Computed values

Ge2N2O [Cmc21], Se substituting for N, 1 in 16 by DFT-HSE06 -> calculated widest gap near the Fermi level 3.299 eV, calculated gap between filled and empty levels 0.000 eV
Y2CaSe4 [P2/m], neutral Y antisite on the Ca site (Y_Ca), 28-atom simulation cell by DFT-HSE06 -> calculated widest gap near the Fermi level 1.750 eV, calculated gap between filled and empty levels 0.000 eV